compound & symmetry & functional & bulk modulus [GPa] \\
\hline
DyNbB$_4$ & P6/mmm, no. 191 & PBEsol & 234 \\